formula, symmetry, system, method, remark, result
In₇Pt₃, No. 229, -, DFT (PBEsol), doubtful, N(E) within ~0.4 eV of EF 0.284 states/eV per atom
Ni₉MoAs₂, No. 123, lattice fixed to that of MoNi₉Sb₂, r2SCAN meta-GGA, -, N(E) within ~0.4 eV of EF 0.950 states/eV per atom; spin polarization ratio near the Fermi energy -8.52 %; maximum local spin moment 0.542 μ_B
Mn₃V₆TiZr₂, No. 71, [001] axis strained uniaxially by +0.5%, BLYP, -, N(E) within ~0.4 eV of EF 1.078 states/eV per atom
RhTiP, No. 62, -, HSEsol, -, N(E) within ~0.4 eV of EF 0.195 states/eV per atom
AuSbAs, P213, on the lattice of AuBiAs, r2SCAN meta-GGA, -, N(E) within ~0.4 eV of EF 0.409 states/eV per atom; shear modulus (VRH average) 26.44 GPa; Hill-averaged Young's modulus 70.17 GPa; C11 110.3 GPa; C12 46.16 GPa; C44 23.24 GPa
Nb5CrN6, C2/m, -, vdW-DF2, not the ground state, N(E) within ~0.4 eV of EF 0.500 states/eV per atom; spin polarization ratio near the Fermi energy 10.17 %; maximum local spin moment 2.356 μ_B
NiCo₆Ge₄, No. 156, -, MVS, -, N(E) within ~0.4 eV of EF 1.022 states/eV per atom; spin polarization ratio near the Fermi energy -60.23 %; maximum local spin moment 1.684 μ_B
AuCu5Sn6, C2/m, -, r2SCAN meta-GGA, -, N(E) within ~0.4 eV of EF 0.333 states/eV per atom
Cr₃Sr₄O₁₀, No. 139, (001) in-plane biaxial strain of -1.6%, DFT (PBEsol), not the ground state, N(E) within ~0.4 eV of EF 0.437 states/eV per atom; spin polarization ratio near the Fermi energy 78.33 %; maximum local spin moment 1.805 μ_B; energy difference ΔE with respect to the unstrained lattice 5.793 meV/atom; half-trace of the in-plane stress tensor (compression negative) -5.257 GPa
NiCr₄InSe₈, No. 216, -, DFT (PBEsol), doubtful, N(E) within ~0.4 eV of EF 0.411 states/eV per atom; spin polarization ratio near the Fermi energy 67.52 %; maximum local spin moment 2.838 μ_B
Pt₃O₄, No. 223, -, r2SCAN meta-GGA, -, N(E) within ~0.4 eV of EF 0.619 states/eV per atom
PtTeSe, No. 164, -, DFT-LDA, -, N(E) within ~0.4 eV of EF 0.354 states/eV per atom
Mn5CoIn6, Immm, -, DFT (PBEsol), -, N(E) within ~0.4 eV of EF 0.952 states/eV per atom; spin polarization ratio near the Fermi energy -35.38 %; maximum local spin moment 2.917 μ_B
GaIn₅NAs₅, No. 8, P = 2 GPa, LAK, -, N(E) within ~0.4 eV of EF 0.077 states/eV per atom
HfNb₂Pb₃O₉, No. 164, -, r2SCAN meta-GGA, -, N(E) within ~0.4 eV of EF 0.341 states/eV per atom
TiHfTe₄, No. 10, -, rVV10, -, N(E) within ~0.4 eV of EF 0.485 states/eV per atom
TiLa₃Sb₅, No. 193, -, HSE06 hybrid DFT, doubtful, N(E) within ~0.4 eV of EF 0.247 states/eV per atom
Pd₄CoFeSi₁₀, No. 12, -, r2SCAN meta-GGA, -, N(E) within ~0.4 eV of EF 0.398 states/eV per atom; spin polarization ratio near the Fermi energy 2.53 %; maximum local spin moment 1.379 μ_B
Ga5Al3N4Sb4, R3m, -, optB88-vdW, -, N(E) within ~0.4 eV of EF 0.258 states/eV per atom
Ag₂CoSc₃, No. 65, "+2.4% equibiaxial strain in (001), other strain components zero", r2SCAN meta-GGA, -, N(E) within ~0.4 eV of EF 0.750 states/eV per atom; half-trace of the in-plane stress tensor (compression negative) 4.695 GPa
CuGeO₃, No. 14, (001) in-plane biaxial strain of +3%, r2SCAN meta-GGA, -, N(E) within ~0.4 eV of EF 0.474 states/eV per atom; energy difference ΔE with respect to the unstrained lattice 12.37 meV/atom; half-trace of the in-plane stress tensor (compression negative) 6.108 GPa
W3GaC2, P63/mmc, -0.8% biaxial strain in the (0001) plane, DFT-LDA, -, N(E) within ~0.4 eV of EF 0.609 states/eV per atom
Sn₅S₃Se₆Te, No. 156, lattice fixed to that of Pt₅S₃Se₆Te, rev-vdW-DF2, -, N(E) within ~0.4 eV of EF 0.309 states/eV per atom
SnZrHfSe₆, No. 148, R3̄ atomic arrangement with 100% mixed pairs, rev-vdW-DF2, -, N(E) within ~0.4 eV of EF 0.284 states/eV per atom; energy per atom referenced to the R3 atomic arrangement -0.266 meV/atom